Calculated properties

With DFT-r2SCAN, we obtain for a neutral germanium self-interstitial in ordered Si0.5Ge0.25Sn0.25 in #25 (32-atom cell, from the pure elements) (remark: doubtful: it includes the strain energy of another functional's geometry) a defect formation energy of 3.57 eV.
Calculations on an ordered Hf0.25Zr0.75(0001) slab in #194 (10.2 Å film) with DFT-PBE yield an electronic density of states near the Fermi level (within about 0.2 eV) of 1.435 states/eV per atom.
With DFT-PBEsol, we obtain for vanadium incorporated on the titanium sublattice (next to 4 Mo, 6 Si and 2 Ti) in MoSi4Ti2W in #25 (1 in 8) a lattice parameter a of 3.032 Å, a lattice parameter b of 7.970 Å, a c-axis length of 4.711 Å, an average of the 12 shortest interatomic distances from the doping site of 2.713 Å and a ΔV_atom/V_atom of -0.639 %.
With DFT-PBEsol, we obtain for Sc3AlN4 in Pm-3m a mean atomic volume of 10.6 Å^3/atom.
With AM05, we obtain for NaO3Ti2 in #164 an electronic density of states near the Fermi level (within about 0.4 eV) of 0.315 states/eV per atom.
With PBEsol+D3, we obtain for ordered Al0.5Ga0.5As in #8 a ΔHf of -0.38 eV atom⁻¹.
With PET-OMat-S (machine-learned potential), we obtain for Co3Ni2Pt3 in #160 a second-order elastic constant C44 of 68.33 GPa.
Calculations on hafnium incorporated on the scandium sublattice in ScZn3 in #194 (25% Hf) with DFT-PBEsol yield a lattice parameter a of 5.784 Å, a c-axis length of 4.313 Å, an average of the 12 shortest interatomic distances from the doping site of 2.838 Å and a ΔV_atom/V_atom of -0.806 %.